Simulation summary

Within BEEF-vdW on rev-vdW-DF2 geometries, an ordered monolayer of the alkyne C8H6 (Ge-H* + R-C≡CH → Ge-CH=CHR*, R = phenyl) on Ge(111), with one H on each top Ge atom (3.61 molecules per nm², 2 per cell) (remark: this kind of calculation missed its lab check; such changes were mostly too negative) is found to have a work function change upon coating (vacuum level shift, no band bending) of -0.82 eV. Within DFT-PBEsol, atomic fluorine adsorbed on the (110) surface of wolfram (W) (space group #229) (F adsorbed in the middle of the terrace on unreconstructed vicinal (5 4 -1), binding to 1 terrace W, 11.6 Å wide terraces, one F every 8.2 Å along the [1-11] step direction) is found to have a Δz above the unrelaxed top layer of the terrace of 2.09 Å and a nearest F–W separation of 1.89 Å. An In atom (bonded to 6 O; 3.67 Å from the defect) at an O vacancy (charge +2; the missing O was bonded to 3 In; nearest metals In at 2.3 Å, In at 2.5 Å, In at 3.2 Å, In at 3.6 Å and In at 3.7 Å) in In-Zn-O in the amorphous phase (In:Zn at. ratio 5:1) was studied in HSE06 on r2SCAN geometries (remark: such values missed their lab check, which had only other elements; a learned potential made the glass; includes a lasting rearrangement of the glass), where its indium-115 quadrupolar coupling C_Q equals -294 MHz. Within DFT-PBEsol, one adsorbed Nb atom on an Ag(111) substrate (adsorption only, no surface reaction) (remark: the same calculation in r2SCAN+rVV10 missed its lab check; the program warned about an electronic state) is found to have an atomic binding energy to the surface, referenced to the atom in vacuum (positive if bound) of 3.09 eV. Within r2SCAN on r2SCAN+rVV10 geometries, HfS2 (P-3m1) with P on 5.56% of the S sites (1.7×10²¹ cm⁻³) (periodically doped bulk layered solid, neutral dopants, cell held at the pristine r2SCAN+rVV10 size and shape, no spin-orbit interaction) (remark: not checked against measurements; its carriers are neither clearly free nor bound) is found to have a ratio of doped to undoped valence-band velocity, folding-corrected, at the level for one hole per dopant of 1, an unfolded VB spectral weight retention at the one-hole-per-dopant level of 67 %, a P character of the VB at the one-hole-per-dopant Fermi level of 23 % and an undoped-host share of the valence band on the replaced atom at the Fermi level for one hole per dopant of 5.1 %. CH2C(CH2)NCH adsorbed on Ni/Si-terminated NiSi(010) (axes b < a < c) was studied in RPBE//rev-vdW-DF2 (remark: the same calculation in rev-vdW-DF2 missed its lab check), where its reaction energy to form it from the gases CH₄, NH₃ and H₂ equals 5.47 eV. Within r2SCAN+rVV10, the reaction Al-N + HCl → Al-Cl + H-N of one molecule with one Al-N bond in vitreous Al₃O₃N (at one 1.87 Å bond picked for a low transition state, with the attacked Al bonded to 2 O and 2 N, and the leaving N to 4 Al at angles of 82°, 110° and 156° to the bond, in the product) (remark: a learned potential made the glass; other bonds change too; the molecule falls apart with no barrier) is found to have a r(Al_attacked–N_leaving) of 2.47 Å, an Al(attacked)–Cl(molecule) distance of 2.40 Å, a Cl(molecule)–H(transferred) distance of 2.26 Å and a distance of the transferred hydrogen atom from the leaving nitrogen atom of 1.02 Å. Randomly placed interstitial O atoms in Ni3Al (space group Pm-3m) (2.9 per 100 lattice sites, begun with parallel moments) was studied in LDA on PBEsol geometries (remark: any ferromagnetism of this host is weak, and may not be real), where its mean absolute local magnetic moment equals 0.05 μ_B and its highest absolute value of the atom-resolved magnetic moments mi equals 0.11 μ_B. Mg in place of one Ti atom 3.1 Å below the Si/Ti-terminated TiSi(210) surface (axes b < c < a) was studied in BEEF-vdW on rescaled rev-vdW-DF2 geometries (remark: the same calculation in rev-vdW-DF2 missed its lab check on pure metals), where its Mg_Ti defect formation energy with chemical potentials from solid Mg and solid Ti equals 2.18 eV and its energy of segregation from the corresponding site 5.1 Å deep to this site (negative if favorable) equals -0.17 eV. Within HISS, a Ga vacancy near the interface of pseudomorphic Al0.5Ga0.5N on GaN(0001) (4.2 Å into the GaN from interface 2, the N face, (000-1), of GaN against Al0.5Ga0.5N, at a site bonded to 4 N, Fermi level at the VBM of GaN, against α-Ga) (remark: one site in one model; the defect moves or rebonds away from this site; a hybrid's energy for a metal is a doubtful reference; not checked against measurements) is found to have a formation energy of the +4 charge state of 4.46 eV, a formation energy of the +3 charge state of 4.99 eV and a formation energy of the +2 charge state of 6.40 eV. Within BEEF-vdW on rescaled rev-vdW-DF2 geometries, inward diffusion of F at the Si-terminated NiSi2(111) surface (the most weakly bound atom of an adsorbed layer of 9.8 F atoms/nm² (5 per cell), with the others left on the surface, from its most stable site on the surface to that up to 2.58 Å deep) (remark: not checked against measurements; metastable, as a structure with another adatom moved lies lower; a lower minimum on the outer side makes the barrier from there higher; the saddle leads to a state with another adatom moved) is found to have an overall ΔE‡ (no ZPE correction) of 2.24 eV. Within PBEsol with a finer k-mesh on r2SCAN+rVV10 geometries, a shorted Hf₀.₅Zr₀.₅O₂-based FeCAP (Pca21 phase, (111) orientation) with Pt(111) electrodes (6 cation planes thick, ordered alloy, fcc Pt strained to fit the film, abrupt single-domain model, polarization counted from cubic fluorite, with 1/2 H added for each outermost cation at its top interface, polarized away from the top interface) (remark: not checked against measurements; an electrode reconstructed in the reference capacitor; includes any change in the interface's reconstruction) is found to have a hydrogenation energy of the interface relative to the stoichiometric one, referenced to H₂ at 0 K, uncorrected of -0.44 eV per H added.